Calculated properties

- CoRu3 in P63/mmc: r2SCAN compression modulus 288 GPa